Computed values

- clean monoclinic ZrO2(-111) surface, surface Zr atom (bonded to 6 O, and to N of the adsorbate; 0.8 Å below the adsorbate-free surface's top heavy atom) beside intact adsorbed SiMe3(NHSiMe3), coverage 0.75 per nm²: r2SCAN ΔSCF on r2SCAN+rVV10 geometries (remark: its lab check passed, but had no case like this; its calibration, in a metal, may not carry over; at best metastable, as a reacted form is lower; less sure for a transition metal in a compound) core-level Zr 3d5/2 binding energy (from the vacuum level of the adsorbate-free surface, calibrated to one measured line) 186.65 eV